First-principles data

compound	system	method	remark	adsorption energy (negative if bound) [eV]
di-sec-butylamine adsorbed on α-cristobalite SiO2(101) with 4.9 single silanols per nm²	coverage 0.61 per nm², intact	RPBE-D3//r²SCAN+rVV10	the same calculation in r2SCAN+rVV10 missed its lab check	-1.07